Simulation summary

Formula & Symmetry & Theory & E$_{form}$ [eV/atom] \\
\hline
Ni$_{2}$MgO$_{3}$ & No. 71 & DFT-r2SCAN & -1.78 \\
In$_{2}$NiIr$_{2}$Ti$_{3}$Si & No. 40 & DFT-PBEsol & -0.61 \\
ordered Sn$_{0.375}$Ge$_{0.625}$Se & No. 1 & r2SCAN+rVV10 & -0.31 \\
Cu$_{2}$CaCs$_{2}$S$_{4}$ & No. 12 & DFT (LDA) & -1.21 \\